First-principles data

When CuLa2Ge6 (Amm2) (structure optimized with r2SCAN, axes chosen so that c > a > b) is calculated with PBEsol + Boltzmann transport with a constant relaxation time (remark: the same calculation in r2SCAN missed its lab check on Hall coefficients for a constant mean free path; so anisotropic that a polycrystal's value can lie far from the mean), the ordinary weak-field Hall coefficient at 295 K (negative if electron-like) (field along a) is 4.73 ×10⁻¹⁰ m³/C, the ordinary weak-field Hall coefficient at 295 K (negative if electron-like) (field along b) is 11.4 ×10⁻¹⁰ m³/C, the ordinary weak-field Hall coefficient at 295 K (negative if electron-like) (field along c) is 1.97 ×10⁻¹⁰ m³/C and the ordinary weak-field Hall coefficient at 295 K (negative if electron-like) (averaged over directions) is 6.02 ×10⁻¹⁰ m³/C.
We ran r²SCAN+SOC + Boltzmann transport with a constant relaxation time on BaMg2 (P63/mmc) (r2SCAN structure) (remark: the same calculation in r2SCAN missed its lab check on Hall coefficients for a constant mean free path; so anisotropic that a polycrystal's value can lie far from the mean) and found that its ordinary weak-field Hall coefficient at 295 K (negative if electron-like) (field along a) is 5.63 ×10⁻¹⁰ m³/C, its ordinary weak-field Hall coefficient at 295 K (negative if electron-like) (field along c) is 4.63 ×10⁻¹⁰ m³/C and its ordinary weak-field Hall coefficient at 295 K (negative if electron-like) (averaged over directions) is 5.30 ×10⁻¹⁰ m³/C.
We ran RPBE + Boltzmann transport with electron-phonon scattering on L12 Rh3Sc (remark: the same calculation in r2SCAN missed its lab check on Hall coefficients for a constant mean free path) and found that its ordinary weak-field Hall coefficient at 295 K (negative if electron-like) is 2.23 ×10⁻¹⁰ m³/C and its phonon-limited Hall mobility at 295 K is 14 cm²/(V s).
We ran HSE06 + Boltzmann transport with a constant relaxation time on AlPtLu (Pnma) (structure optimized with r2SCAN, axes chosen so that c > a > b) (remark: the same calculation in r2SCAN missed its lab check on Hall coefficients for a constant mean free path; the mean Hall coefficient's sign depends on the scattering that is assumed) and found that its ordinary weak-field Hall coefficient at 295 K (negative if electron-like) (field along a) is 3.40 ×10⁻¹⁰ m³/C, its ordinary weak-field Hall coefficient at 295 K (negative if electron-like) (field along b) is 3.65 ×10⁻¹⁰ m³/C, its ordinary weak-field Hall coefficient at 295 K (negative if electron-like) (field along c) is 3.82 ×10⁻¹⁰ m³/C and its ordinary weak-field Hall coefficient at 295 K (negative if electron-like) (averaged over directions) is 3.62 ×10⁻¹⁰ m³/C.
When half-Heusler BiNiZr (r2SCAN-relaxed structure) is calculated with r²SCAN+SOC + Boltzmann transport with a constant relaxation time (remark: the same calculation in r2SCAN missed its lab check on Hall coefficients for a constant mean free path), the ordinary weak-field Hall coefficient at 295 K (negative if electron-like) is -2.92 ×10⁻¹⁰ m³/C.
We ran r²SCAN+SOC + Boltzmann transport with a constant mean free path on Mg2Ga5 (I4/mmm) (r2SCAN structure) (remark: the same calculation in r2SCAN missed its lab check; a component's sign depends on the scattering that is assumed) and found that its ordinary weak-field Hall coefficient at 295 K (negative if electron-like) (field along a) is 4.72 ×10⁻¹⁰ m³/C, its ordinary weak-field Hall coefficient at 295 K (negative if electron-like) (field along c) is -0.448 ×10⁻¹⁰ m³/C and its ordinary weak-field Hall coefficient at 295 K (negative if electron-like) (averaged over directions) is 3.00 ×10⁻¹⁰ m³/C.
We ran r²SCAN+SOC + Boltzmann transport with a constant mean free path on MgZn2-type Na2Cs (r2SCAN-relaxed structure) (remark: the same calculation in r2SCAN missed its lab check) and found that its ordinary weak-field Hall coefficient at 295 K (negative if electron-like) (field along a) is -8.47 ×10⁻¹⁰ m³/C, its ordinary weak-field Hall coefficient at 295 K (negative if electron-like) (field along c) is 0.374 ×10⁻¹⁰ m³/C and its ordinary weak-field Hall coefficient at 295 K (negative if electron-like) (averaged over directions) is -5.52 ×10⁻¹⁰ m³/C.
When Cu2LaSi2 (I4/mmm) (r2SCAN-relaxed structure) is calculated with HSE06 + Boltzmann transport with a constant relaxation time (remark: the same calculation in r2SCAN missed its lab check on Hall coefficients for a constant mean free path), the ordinary weak-field Hall coefficient at 295 K (negative if electron-like) (field along a) is 3.30 ×10⁻¹⁰ m³/C, the ordinary weak-field Hall coefficient at 295 K (negative if electron-like) (field along c) is 0.991 ×10⁻¹⁰ m³/C and the ordinary weak-field Hall coefficient at 295 K (negative if electron-like) (averaged over directions) is 2.53 ×10⁻¹⁰ m³/C.